Calculated properties

crystal; symmetry; theory; remark; highest zone-center phonon frequency [cm⁻¹]
rhombohedral yttrium scandium gallium nitride Y2ScGaN4; R-3m; PBEsol; without LO-TO splitting; 602